Simulation summary

With r²SCAN-L, we obtain for a neutral Pt-on-Y antisite in Y2Pt3AlSi4 (P-4m2) (30-atom cell, from the pure elements) (remark: doubtful: it includes the strain energy of another functional's geometry) a formation enthalpy of 3.11 eV. Calculations on a neutral Ag vacancy defect (next to 4 Br and 2 Cl) in AgBr₂ClCs (#139) (30-atom cell, from the pure elements) with PET-OMat-S (machine-learned potential) yield a formation enthalpy of 1.68 eV.